{"compound": "tetragonal AlBGa2N4", "space_group": "P-42m", "system": "ε_biax = -0.75% in the (001) plane", "method": "PBEsol+D3", "average volume per atom [Å3/atom]": 9.6}
{"compound": "tetragonal AlBa2O6Ta", "space_group": "P4/mmm", "method": "mBJ", "computed E_gap [eV]": 2.08}
{"compound": "rhombohedral BaCuLiSi", "space_group": "R3m", "method": "GGA-PBEsol", "lowest zone-center optical phonon frequency (negative if imaginary) [cm^-1]": 75.47, "ρ_ph(300 K) in the ab plane [micro-ohm cm]": 29.49, "phonon-limited electrical resistivity ρ_c at 300 K [micro-ohm cm]": 92.86, "electron-phonon coupling constant λ": 0.403, "mean free path of electrons at 300 K [nm]": 6.635}
{"compound": "orthorhombic Pd2W", "space_group": "Immm", "system": "(001) biaxial strain, ε_∥ = +3%, ε_⊥ = 0", "method": "HSE", "density of states N(E) averaged over approximately E_F ± 0.2 eV [states/eV per atom]": 0.443, "⟨v_F⟩ [10⁵ m/s]": 6.494, "elastic strain energy [meV atom⁻¹]": 48.05, "average in-plane stress (σ_xx + σ_yy)/2 (tensile > 0) [GPa]": 16.06}
{"compound": "rhombohedral BaSnTe2", "space_group": "R-3m", "method": "HLE17", "m_e* [m0]": 0.29}
{"compound": "SnSi3S8", "space_group": "P-4", "method": "PET-OMAD-S (machine-learned potential)", "average volume per atom [Å3/atom]": 23.2}
{"compound": "rhombohedral ordered Cd0.25Hg0.25Zn0.5S", "space_group": "R3m", "method": "HSE", "m_e* [m0]": 0.16}
{"compound": "La2LuNi2", "space_group": "Cmmm", "method": "r²SCAN", "ΔH_f [eV atom⁻¹]": -0.21}
{"compound": "trigonal NiO6SrTe", "space_group": "P312", "system": "ε_biax = +1.2% in the (0001) plane", "method": "GGA-PBEsol", "remark": "doubtful", "orientationally averaged electronic relative permittivity ε_r,∞": 5.581, "directionally averaged long-wavelength refractive index": 2.362}
{"compound": "triclinic ordered AuAlSe1.5S0.5", "space_group": "P1", "method": "PBEsol+D3", "remark": "doubtful: it includes the strain energy of another functional's geometry", "enthalpy of mixing ΔH_mix from the C2/c end members AuAlS2 and AuAlSe2 [meV atom⁻¹]": 6.387}
{"compound": "Au2Ge2BiSb", "space_group": "Pm", "system": "+1% uniaxial strain along [001]", "method": "TM", "density of states N(E) averaged over approximately E_F ± 0.2 eV [states/eV per atom]": 0.458}
{"compound": "rhombohedral ClH6IO2", "space_group": "R3m", "system": "ε_biax = -2% in the (0001) plane", "method": "r2SCAN+rVV10", "average volume per atom [Å3/atom]": 13.2}